At the DFT (PBEsol) level, structurally amorphous Ru2Al3 (melt-quenched) (remark: a learned potential made the glass) shows a closest Ru···Ru contact of 2.39 Å, a min. Ru-to-Al NN distance of 2.33 Å and a closest Al···Al contact of 2.44 Å.